First-principles data

PBEsol predicts that GaAlAs2 (P3m1) (1/1 superlattice) has a B_0 of 72 GPa.
MACE-MPA-0 (machine-learned potential) predicts that Ti2Ta3Hf3 (Pmmm) (1/1 superlattice) (remark: doubtful: it relaxed to a cell whose proportions differ from the given one's by over 8%) has a B_0 of 135 GPa.
BLYP gives AgNaCl2 (P4/mmm) (1/1 superlattice) a B_0 of 29 GPa.
MACE-MPA-0 (machine-learned potential) gives Mo4NbTaTi2 (P2/m) (1/1 superlattice) a B_0 of 213 GPa.